DFT results

PBEsol+DMFT predicts that infinite-layer CaCuO₂ (+1.6% biaxial strain in the (110) plane, other dimensions held) has a largest persistent d-electron local moment in the paramagnet of 0.251 μ_B, a maximum instantaneous local moment of a d shell of 0.794 μ_B and a QP mass enhancement of 2.145.
PBEsol+DMFT predicts that Fe3 Ge1 (space group Fm3̄m) (+3% biaxial strain in the (110) plane) has a largest persistent d-electron local moment in the paramagnet of 2.419 μ_B and a maximum instantaneous local moment of a d shell of 2.660 μ_B.
PBEsol+DMFT gives TiPdSi (space group P-6m2) (on the lattice of ScPdSi) a largest persistent d-electron local moment in the paramagnet of 0.348 μ_B, a maximum instantaneous local moment of a d shell of 1.673 μ_B and a QP mass enhancement of 1.303.
PBEsol+DMFT predicts that Ga4 Mn1 (space group Im3̄m) (at 2 GPa) has a largest persistent d-electron local moment in the paramagnet of 0.651 μ_B, a maximum instantaneous local moment of a d shell of 1.990 μ_B and a QP mass enhancement of 1.691.
PBEsol+DMFT gives Al1 Co1 Si1 (space group P2₁/m) (at 9 GPa) a largest persistent d-electron local moment in the paramagnet of 0.092 μ_B, a maximum instantaneous local moment of a d shell of 1.277 μ_B and a QP mass enhancement of 1.151.
PBEsol+DMFT gives Ga2 Mn1 O4 (space group I4̄) a largest persistent d-electron local moment in the paramagnet of 4.841 μ_B and a maximum instantaneous local moment of a d shell of 4.857 μ_B.
PBEsol+DMFT gives PtRhB2 (space group F222) a largest persistent d-electron local moment in the paramagnet of 0.106 μ_B, a maximum instantaneous local moment of a d shell of 1.254 μ_B and a QP mass enhancement of 1.090.
PBEsol+DMFT predicts that Al1 Nb2 V3 (space group R3̄m) has a largest persistent d-electron local moment in the paramagnet of 0.272 μ_B, a maximum instantaneous local moment of a d shell of 1.889 μ_B and a QP mass enhancement of 1.252.
PBEsol+DMFT predicts that As1 Ca1 Pd2 Si1 (space group I4mm) has a largest persistent d-electron local moment in the paramagnet of 0.010 μ_B, a maximum instantaneous local moment of a d shell of 0.698 μ_B and a QP mass enhancement of 1.015.
PBEsol+DMFT predicts that Al2 Fe1 Rh3 (space group P4/mmm) (-3% uniaxial strain along [100]) has a largest persistent d-electron local moment in the paramagnet of 2.932 μ_B and a maximum instantaneous local moment of a d shell of 3.066 μ_B.
PBEsol+DMFT predicts that Cr3 N1 (space group P6₃22) has a largest persistent d-electron local moment in the paramagnet of 0.345 μ_B, a maximum instantaneous local moment of a d shell of 2.061 μ_B and a QP mass enhancement of 1.479.
PBEsol+DMFT gives MoSeTe (space group P3m1) a largest persistent d-electron local moment in the paramagnet of 0.153 μ_B, a maximum instantaneous local moment of a d shell of 1.850 μ_B and a QP mass enhancement of 1.168.
PBEsol+DMFT gives MoPt3 (space group Pmmm) a largest persistent d-electron local moment in the paramagnet of 0.155 μ_B, a maximum instantaneous local moment of a d shell of 1.785 μ_B and a QP mass enhancement of 1.069.
PBEsol+DMFT gives C1 N1 Nb1 Zr1 (space group Pmma) a largest persistent d-electron local moment in the paramagnet of 0.048 μ_B, a maximum instantaneous local moment of a d shell of 1.645 μ_B and a QP mass enhancement of 1.040.
PBEsol+DMFT gives Pt1 Sr1 Ti1 (space group P4/nmm) (on the lattice of SrHfPt) a largest persistent d-electron local moment in the paramagnet of 0.275 μ_B, a maximum instantaneous local moment of a d shell of 1.683 μ_B and a QP mass enhancement of 1.179.
PBEsol+DMFT predicts that Al1 Mn2 Si1 (space group P4/mmm) has a largest persistent d-electron local moment in the paramagnet of 0.980 μ_B, a maximum instantaneous local moment of a d shell of 2.093 μ_B and a QP mass enhancement of 2.169.